{"compound": "tetragonal CH₃EuO₇S", "space_group": "P4₁", "method": "r²SCAN+rVV10", "elastic constant C11 [GPa]": 118, "elastic constant C12 [GPa]": 34.3, "elastic constant C13 [GPa]": 41.2, "elastic constant C33 [GPa]": 89.6, "elastic constant C44 [GPa]": 34.2, "elastic constant C66 [GPa]": 19.4}
{"compound": "tetragonal Ba₂MnPd₃As₄", "space_group": "P4̄m2", "method": "r2SCAN", "elastic constant C11 [GPa]": 128, "elastic constant C12 [GPa]": 49.5, "elastic constant C13 [GPa]": 58.3, "elastic constant C33 [GPa]": 109, "elastic constant C44 [GPa]": 48.4, "elastic constant C66 [GPa]": 26.9}
{"compound": "Ti2NbAlB8", "space_group": "P6/mmm", "method": "r2SCAN", "elastic constant C11 [GPa]": 627, "elastic constant C12 [GPa]": 81.9, "elastic constant C13 [GPa]": 93.0, "elastic constant C33 [GPa]": 440, "elastic constant C44 [GPa]": 134}
{"compound": "orthorhombic KAlH₂", "space_group": "Cmcm", "method": "r2SCAN", "elastic constant C11 [GPa]": 33.7, "elastic constant C12 [GPa]": 7.2, "elastic constant C13 [GPa]": 10.3, "elastic constant C22 [GPa]": 34.1, "elastic constant C23 [GPa]": 9.8, "elastic constant C33 [GPa]": 64.0}
{"compound": "CdI2-type GeI2", "space_group": "P-3m1", "method": "r²SCAN+rVV10", "elastic constant C11 [GPa]": 45.8, "elastic constant C12 [GPa]": 11.6, "elastic constant C13 [GPa]": 8.6, "elastic constant C33 [GPa]": 23.7, "elastic constant C44 [GPa]": 6.9, "elastic constant C14 [GPa]": -3.2}
{"compound": "orthorhombic ScPd₄Pt", "space_group": "Cmmm", "method": "r2SCAN", "elastic constant C11 [GPa]": 220, "elastic constant C12 [GPa]": 162, "elastic constant C13 [GPa]": 153, "elastic constant C22 [GPa]": 220, "elastic constant C23 [GPa]": 153, "elastic constant C33 [GPa]": 227}
{"compound": "monoclinic La₂GeSi", "space_group": "C2/m", "method": "r2SCAN", "elastic constant C11 [GPa]": 83.6, "elastic constant C12 [GPa]": 46.5, "elastic constant C13 [GPa]": 41.4, "elastic constant C22 [GPa]": 114, "elastic constant C23 [GPa]": 49.9, "elastic constant C33 [GPa]": 130}
{"compound": "orthorhombic CaNb₂S₄", "space_group": "Pbcm", "method": "r2SCAN", "elastic constant C44 [GPa]": 25.3, "elastic constant C55 [GPa]": 61.5, "elastic constant C66 [GPa]": 39.1}